DFT results

When Co incorporated on the Ni sublattice in Ba2IrNiO6 (space group Fm-3m) (site fraction 1/4) is calculated with r²SCAN (remark: doubtful: two programs disagree under PBEsol), the net spin magnetisation per cell is 21 μB and the max. atomic spin moment m_s is 2.836 μB. When a neutral missing O atom (site 2 of 7) in Na2Ti6O13 (space group C2/m) (periodic cell with 42 atoms) is calculated with vdW-DF2 (remark: doubtful: the moment doesn't fit the electron count, so bands are partly filled on this k-mesh), the net spin magnetisation per cell is 1.373 μB and the max. atomic spin moment m_s is 0.437 μB. When Cu incorporated on the Ge sublattice in Mg2GeO4 (space group Fd-3m) (dopant: Cu, 25%) is calculated with PBEsol, the net spin magnetisation per cell is 3 μB and the max. atomic spin moment m_s is 1.012 μB. When a neutral missing Ba atom in BaCoS2O8 (space group R-3) (periodic cell with 48 atoms) is calculated with PBEsol, the net spin magnetisation per cell is 14 μB and the max. atomic spin moment m_s is 2.828 μB. We ran LDA on Se substituting for Cl (site 1 of 2) in Na2PbMnCl6 (space group R3) (1 in 24) and found that its net spin magnetisation per cell is 19 μB and its max. atomic spin moment m_s is 4.761 μB. We ran mBEEF on neutral Se on the Pt site in a sheet of MnPt2Se6 (periodic cell with 27 atoms) and found that its net spin magnetisation per cell is 9 μB and its max. atomic spin moment m_s is 3.411 μB. We ran r2SCAN+D3(BJ) on a neutral missing Zn atom in Fr4ZnP2 (space group R-3m) (periodic cell with 28 atoms) and found that its net spin magnetisation per cell is 2 μB. When P incorporated on the O sublattice in Ba2ZrSnO6 (space group Fm-3m) (site fraction 1/24) is calculated with WC, the net spin magnetisation per cell is 1 μB and the max. atomic spin moment m_s is 0.521 μB.